compound	space group	theory	formation enthalpy [eV per atom]
SrSnBi2	I-42d	r²SCAN+rVV10	-0.32
Zr4Mo	P-1	DFT (r2SCAN)	0.05
AgInS2	Pna2_1	r²SCAN+rVV10	-0.55
SnTaS2	R-3m	DFT (r2SCAN)	-0.82
Ca2NbMoO6	P2_1/c	r²SCAN+U	-3.02
Pd4ZnAl3	P4/mmm	DFT (r2SCAN)	-0.82
SnSbSeSF	C2/m	HSE06+D3	-0.91
Ge4Te5	P-3m1	r²SCAN+D4	-0.02